Computed values

formula & space group & functional & result \\
\hline
Nb2RhAu2 & Immm & r²SCAN & atomic volume 17 Å³/atom \\
AuPtRb2O4 & Amm2, orthorhombic & r²SCAN & energy separation to the next valence band of the same spin 0.00 eV \\